## Al2SeS, sheet
PW91 results
remark: doubtful: it includes the strain energy of another functional's geometry
formation energy from the elements: -0.8 eV atom⁻¹

## HfTiV2C2N2 in P4/mmm, 1 + 1 superlattice
SCAN results
remark: doubtful: it includes the strain energy of another functional's geometry
formation energy from the elements: -1.1 eV atom⁻¹